HSE06 hybrid DFT run on bixbyite In2O3 in Ia-3, vacancy of In next to a vacancy of O finished: binding energy (positive = bound) for Fermi energy at the conduction band edge = 3.04 eV, binding energy (positive = bound) for neutral pair from neutral constituents = 3.38 eV
r2SCAN+rVV10 run on C20H24N2O14Rb2 in P-1, (1-11) surface, ending in H (out of HO2) over half a plane of H, HO, HO, 2 O (out of HO2) and H finished: surface energy per unit area = 0.29 J m-2